First-principles data

We ran RPBE on r²SCAN geometries on amorphous MoN with one Mo atom replaced by Ge (avg. over sites) (remark: not checked against measurements; a learned potential made the glass; other atoms move most in some hops; some hops end in hardly any well; sites were chosen for an easy hop of the host's atom) and found that its barrier to hop into a neighbouring Mo vacancy is 0.47 eV and its activation energy of the vacancy hop relative to Mo's own (barrier difference less binding) is -1.29 eV.